Calculated properties

| Crystal | Symmetry | System | Theory | Remark | Result |
|---|---|---|---|---|---|
| Zr2VN3 | Immm | (010)-oriented surface, 8.9 Å slab | DFT (LDA) | doubtful: it includes the strain energy of another functional's geometry | surface energy 1.68 J/m^2 |
| CdZn4Se2Te3 | Cm | - | vdW-DF2 | doubtful: it includes the strain energy of another functional's geometry | formation enthalpy -0.54 eV per atom |
| NdTe | - | slab model of the (001) surface, around 10 angstroms thick, outermost neodymium swapped out for manganese | DFT-r2SCAN | doubtful | density of states N(E) averaged over approximately EF ± 0.2 eV 0.632 states/eV per atom |
| Hf3ZrMo2Si4 | Amm2 | - | DFT-r2SCAN | - | mean interatomic distance between zirconium and its 6 nearest neighbouring atoms 2.740 Å |
| Ti2Sn | Cmcm | - | r²SCAN+D3(BJ) | - | density of states N(E) averaged over approximately EF ± 0.2 eV 1.082 states/eV per atom |
| Cu2InO4 | I41/a | neutral Cu vacancy, 28-atom cell | DFT-r2SCAN | - | density of states N(E) averaged over approximately EF ± 0.4 eV 0.192 states/eV per atom; spin polarization ratio near the Fermi energy 29.89 %; net spin magnetic moment per cell 0.959 Bohr magnetons; largest atomic spin magnetic moment 0.382 Bohr magnetons |
| Ca3AgGa3Sn2 | P-62m | - | MACE-MPA-0 (machine-learned potential) | - | shear modulus (VRH average) 20.35 GPa; Hill Young's modulus EH 52.49 GPa; C11 63.34 GPa; C12 33.90 GPa; C13 25.91 GPa; C33 76.09 GPa |
| InB5N4As2 | Cm | neutral boron vacancy (V_{B}) (site 1 of 5), cell size N_atoms = 36 | DFT-r2SCAN | - | largest displacement magnitude among host-lattice atoms 0.511 Å |
| AuCu2Mg | F222 | - | DFT-r2SCAN | - | atomic volume 14.4 Å³/atom |
| Mg2Cd3Se2Te3 | Cm | (010)-oriented surface, 4.5 Å slab | DFT-HSE06 | - | calculated smallest valence-to-conduction band gap at the same k-point 3.154 eV |
| Pt2ZnSi2 | C2/m | - | r²SCAN+SOC | doubtful: it includes the strain energy of another functional's geometry | formation enthalpy -0.52 eV per atom |
| Ti2HgBr4 | C2/m | neutral mercury-on-titanium antisite (Hg_{Ti}), cell size N_atoms = 28 | DFT-PBEsol | - | average outward displacement of the defect's nearest neighbors 0.210 Å; largest displacement magnitude among host-lattice atoms 0.644 Å |
| Zn6S3Se2Te | Cm | phosphorus dopant on a sulfur site (P_{S}) (site 2 of 3), substitution level 1/9 | OFR2 | doubtful: it includes the strain energy of another functional's geometry | energy of substitution 1.97 eV |
| BaInGaO4 | Imma | - | DFT-PBEsol | - | calculated bandgap energy 1.37 eV |
| Ca6S5 | C2/m | (010)-oriented surface, 11.9 Å slab | DFT-PBEsol | - | ionization energy 3.23 eV |
| 2H-YCuO2 | - | arsenic dopant on an oxygen site (As_{O}), substitution level 1/16 | r²SCAN+rVV10 | doubtful: it includes the strain energy of another functional's geometry | energy of substitution 5.67 eV |
| HgZn3S3Te | Cm | neutral sulfur vacancy (V_{S}) (site 3 of 3), 32-atom cell, chemical potentials of the pure elements | MACE-MPA-0 (machine-learned potential) | - | formation energy 2.93 eV |
| Hf2Sb | I4/mmm | - | vdW-DF2 | - | density of states N(E) averaged over approximately EF ± 0.4 eV 0.719 states/eV per atom |
| Cs2KIrO6 | Fm-3m | - | MS1 | - | calculated maximum bandgap in the neighbourhood of the Fermi energy 0.731 eV; calculated E_gap (HOMO-LUMO) 0.731 eV |
| Nb2AlC MAX phase | P6_3/mmc | palladium dopant on a niobium site (Pd_{Nb}), substitution level 1/16 | DFT-HSE06 | - | density of states N(E) averaged over approximately EF ± 0.4 eV 0.300 states/eV per atom |
| Ca2Au3Zn6 | P31m | neutral calcium-on-zinc antisite (Ca_{Zn}) (8-fold site), 33-atom cell, chemical potentials of the pure elements | MACE-MPA-0 (machine-learned potential) | - | formation energy 0.52 eV |
| Ag4Cu3Al | R3m | indium dopant on a silver site (In_{Ag}) (site 1 of 4), substitution level 1/16 | vdW-DF3-opt1 | - | density of states N(E) averaged over approximately EF ± 0.4 eV 0.288 states/eV per atom |
| BiSb3Te6 | Imm2 | (100)-oriented surface, 6.5 Å slab | SCAN+rVV10 | - | E_vac − EF 4.68 eV |
| CaRuRhC2 | I-4m2 | Pd substituting for Ru, 1 in 5 | DFT-r2SCAN | - | lattice constant a 3.701 Å; cell parameter along the c axis 10.25 Å; ⟨d⟩ from the doped site to its 4 NNs 2.248 Å; ΔV_atom/V_atom -0.019 % |
| Y2Rh2Au | P4/mbm | (100)-oriented surface, 10.7 Å slab | PET-OMat-S (machine-learned potential) | - | surface energy 1.33 J/m^2 |
| L10 CoPt | - | antimony dopant on a cobalt site (Sb_{Co}), substitution level 1/16 | r²SCAN+rVV10 | doubtful: it includes the strain energy of another functional's geometry | energy of substitution 0.05 eV |
| TaIrZn2 | I-4m2 | - | DFT-PBEsol | - | atomic volume 14.6 Å³/atom |
| Sr3STeSe | P2/m | - | DFT-r2SCAN | - | harmonic average of the effective mass of holes over crystal directions 0.472 m_e; shear modulus (VRH average) 28.00 GPa; Hill Young's modulus EH 68.94 GPa; Poisson's ratio (Hill) 0.231; aggregate compressional wave velocity VP 4.300 km s⁻¹; shear sound speed (polycrystalline) 2.543 km s⁻¹ |
| ZrTe3 | P2_1/m | free-standing 2D crystal, layer count 1 | SCAN+rVV10 | doubtful | E_vac − EF 5.02 eV |
| Ag2In2SeTe3 | C2 | - | r²SCANh | - | calculated maximum bandgap in the neighbourhood of the Fermi energy 1.054 eV; calculated E_gap (HOMO-LUMO) 1.054 eV |
| CaLa2SbN | P4/mmm | neutral N vacancy, 40-atom cell, from the pure elements | DFT-r2SCAN | - | formation energy 3.90 eV |
| CaAgZn4 | F-43m | neutral Zn vacancy, 24-atom cell, from the pure elements | DFT-HSE06 | doubtful: it includes the strain energy of another functional's geometry | formation energy 0.11 eV |